{"compound": "trimethylsilylated amorphous SiO2 (2.1 OSi(CH3)3 nm⁻², 2.1 OH nm⁻²)", "system": "etch step (*O)3Si(OH) + HF(g) + H2O(g) → (*O)2SiF(OH) + *OH + H2O(g) (HF breaking the Si-O back bond, with H2O as the proton's relay), at the Si that starts bonded to O at 1.60, O at 1.61, O at 1.62 and O at 1.65 Å, whose 1.61 Å bond breaks, 1.45 nm² cell", "method": "HSE06-D3(BJ)//r2SCAN+rVV10 with a CCSD(T) cluster correction", "remark": "not checked against measurements; a better way to the gas may need less; one patch of a glass that a learned potential made; one site of one small amorphous model; the product is barely a minimum", "desorption energy of the gaseous product [eV]": 0.37}
{"compound": "a-In-Zn-O (cation ratio In:Zn = 5:1)", "system": "O atom (neighbours In at 2.06 Å (which has 5 O), Zn at 2.10 Å (4 O), Zn at 2.15 Å (5 O), In at 2.29 Å (5 O); 2.8 Å from the defect) at an O vacancy (charge +2; the missing O was bonded to 2 In and 1 Zn; nearest metals Zn at 2.3 Å, In at 2.5 Å, In at 2.9 Å, Zn at 3.2 Å and In at 3.2 Å), 1 eV broadening, energy scale calibrated to ZnO's measured peak", "method": "LAK with a full core hole on r2SCAN geometries", "remark": "not checked against measurements; a learned potential made the glass", "peak cross-section of the O K-edge absorption (1st of 3 peaks) [Mb]": 1.06, "peak cross-section of the O K-edge absorption (2nd of 3 peaks) [Mb]": 0.47, "peak cross-section of the O K-edge absorption (3rd of 3 peaks) [Mb]": 0.47}